We ran PET-MAD-S 1.6 (machine-learned potential) on rhombohedral AgAu₈Cu₆ (space group R-3) and found that its volume is 16.4 Å³ per atom. When monoclinic AgAlSe₄Zn₂ (space group Pm) is calculated with PET-OMat-S+D3(BJ) (machine-learned potential), the volume is 23.7 Å³ per atom. When half-Heusler AsHfRh is calculated with DFT (r2SCAN), the volume is 18.3 Å³ per atom. We ran DFT-PBEsol on hexagonal AuCuPt₂ (space group P6₃/mmc) and found that its volume is 14.7 Å³ per atom. We ran PET-OMAD-S (machine-learned potential) on orthorhombic Se₃Sn₂Sr (space group Pmc2₁) and found that its volume is 27.2 Å³ per atom. We ran PET-OMat-S (machine-learned potential) on monoclinic C₈MgSr₃ (space group Cm) and found that its volume is 17.8 Å³ per atom. We ran DFT (r2SCAN) on orthorhombic Co₄Cu₆NiPdRu₂ (space group Amm2) and found that its volume is 11.9 Å³ per atom. When monoclinic MoV₅ (space group C2/m) is calculated with r2SCAN+rVV10, the volume is 13.5 Å³ per atom. We ran MACE-MPA-0 (machine-learned potential) on hexagonal CoS₂Ti₃Zr₃ (space group P-62m) and found that its volume is 16.2 Å³ per atom. We ran DFT (r2SCAN) on Sr2SbBr (space group I41/amd) and found that its volume is 36.6 Å³ per atom. We ran r2SCAN+SOC on cubic AlLa₂Mg (space group Fm-3m) and found that its volume is 29.2 Å³ per atom. We ran DFT-PBEsol on orthorhombic Li₂Lu₃NaRh₃Sb₃ (space group Imm2) and found that its volume is 17.5 Å³ per atom. We ran DFT (r2SCAN) on orthorhombic AlAs₃In₂ (space group Cmc2₁) and found that its volume is 26.4 Å³ per atom. When monoclinic ordered Ba₀.₂₅Sr₀.₇₅Ir (space group Pm) is calculated with DFT-PBEsol, the volume is 27.7 Å³ per atom. We ran DFT-PBEsol on orthorhombic AgCu₃Ga₈V₂Zr₂ (space group Fmm2) and found that its volume is 15.2 Å³ per atom. When monoclinic AsBa₃Hf₃P₅ (space group Cm) is calculated with PET-OMat-S (machine-learned potential), the volume is 25.1 Å³ per atom.